Simulation summary

formula, symmetry, theory, result
CsSnICl2, P4/mbm, r2SCAN+rVV10, D_calc 4.05 g/cm^3; formation energy ΔE_cp relative to the most competing phases 36 meV/atom; cohesion energy 3.13 eV per atom
Ti3Sn4Ge2F24, P21/c, rev-vdW-DF2, magnetic moment per atom 0.00 μB/atom
ThRuBi, F-43m, r2SCAN meta-GGA, formation energy per atom -0.47 eV per atom
Os2VGa, "Fm-3m, No. 225", r2SCAN meta-GGA, magnetic moment per atom 0.00 μB/atom
ZrNiGe, "Pnma, No. 62", HSE06 hybrid DFT, D_calc 7.97 g/cm^3
NaBCl4, "I-4, No. 82", r2SCAN meta-GGA, mean atomic volume 25.1 A^3/atom
Cs2LiVS4, "Fddd, No. 70", r2SCAN meta-GGA, magnetic moment per atom 0.00 μB/atom
LiMg2Pd2Sb2, "P-4m2, No. 115", r2SCAN meta-GGA, magnetic moment per atom 0.00 μB/atom
beta-ScO(OH), -, "r2SCAN, for one domain at 0 K", absolute c-axis piezoelectric strain coefficient d_33 4.8 pC/N
TiNiB, "Cmcm, No. 63", r2SCAN meta-GGA, magnetic moment per atom 0.00 μB/atom
YRhH3, "Cmcm, No. 63", DFT (PBEsol), magnetic moment per atom 0.00 μB/atom
K3SbTe3, "R3m, No. 160", r2SCAN+rVV10, D_calc 3.84 g/cm^3; cohesion energy 2.76 eV per atom